Calculated properties

[mBEEF] NbTa [Cmmm]: formation energy from the elements = 0.00 eV/atom
[PET-OMat-S (machine-learned potential)] Hf3NNb [Pm-3m]: formation energy from the elements = -0.74 eV/atom
[PBEsol] Cl4Li2Mg [Cmmm]: formation energy from the elements = -1.91 eV/atom
[r2SCAN-L] As4CdGa2Sn [I-42m]: formation energy from the elements = -0.27 eV/atom
[vdW-DF3-opt2] Cd2SnS3 [C2/c] (remark: doubtful: it includes the strain energy of another functional's geometry): formation energy from the elements = -0.62 eV/atom
[HSE06] Au3NbS2Se2 [Cmm2]: formation energy from the elements = -0.43 eV/atom
[PBEsol] CsHS (cesium hydrosulfide) [P2_1/m]: formation energy from the elements = -0.82 eV/atom; vs expt.: CsHS (Pm-3m): formation enthalpy = -263.2 kJ/mol
[vdW-DF-C09] KScNb2O6 [I-42m]: formation energy from the elements = -2.86 eV/atom
[PBEsol] GaIn5P3Sb3 [P3m1]: formation energy from the elements = -0.07 eV/atom
[vdW-DF] La4OSi2 [I4/mmm] (remark: doubtful: it includes the strain energy of another functional's geometry): formation energy from the elements = -1.20 eV/atom
[PET-OMAD-S (machine-learned potential)] BiLu5Se4 [Immm]: formation energy from the elements = -1.34 eV/atom
[r2SCAN+D3(BJ)] Br6GaTi [R-3]: formation energy from the elements = -1.25 eV/atom
[PBEsol] CsF3Ta [P6_3/mmc]: formation energy from the elements = -2.11 eV/atom
[LDA] C2CdN2Se2 [P21/c] (remark: doubtful: it includes the strain energy of another functional's geometry): formation energy from the elements = 0.32 eV/atom
[PET-OMAD-S (machine-learned potential)] AuBr6Cu [P3]: formation energy from the elements = -0.23 eV/atom
[PBEsol] AsTeU [I4/mmm]: formation energy from the elements = -0.62 eV/atom